First-principles data

GaN, potassium-for-gallium substitution, charge -1, spin 1/2, about Cs symmetry, nucleus: Ga with 4 N at 1.93 to 1.96 Å, 1.96 Å from the atom with the most spin by HSE06 (remark: the isotropic part lacks core polarization) -> principal ⁶⁹Ga hyperfine value (smallest in size) -73.3 MHz, principal ⁶⁹Ga hyperfine value (middle in size) -78.1 MHz, principal ⁶⁹Ga hyperfine value (largest in size) -83.4 MHz